Calculated properties

| compound | symmetry | system | theory | result |
|---|---|---|---|---|
| Th3Ir2CuGa3 | P-62m, no. 189 | - | r²SCAN | net magnetic moment μ 0.00 μ_B/atom |
| AcHCl2 | P63/mmc, no. 194 | - | rev-vdW-DF2 | E_exf per unit area 11.2 meV Å⁻² |
| Ta3CP | Cmcm, no. 63 | - | r²SCAN | cell volume per atom 13.9 A^3/atom |
| Li2CrVO4 | C2/m, no. 12 | gap: own, wavelength: 589, thickness: 500 | r²SCAN+U with independent particles and r²SCAN+U's gap | IPA optical dielectric constant 5.07 |
| Hf2BrCl5 | Amm2 | - | r²SCAN+rVV10 | theoretical density 4.78 g/cm³; energy above the convex hull of competing phases 37 meV/atom; E_coh per atom 4.61 eV atom⁻¹ |
| LiAl3P2S2 | Pmc21, no. 26 | - | an optimally tuned hybrid | calculated VBM–CBM gap 3.88 eV |
| lithium scandium oxide | R-3m, no. 166 | - | r²SCANh | cell volume per atom 10.1 A^3/atom |
| potassium ferrate(V) | Fmm2, no. 42 | - | r²SCAN+U | maximum on-site magnetic moment 2.33 μB; magnetization 0.00 T; energy by which FM order is favored over the best competing order -6.1 meV per magnetic atom |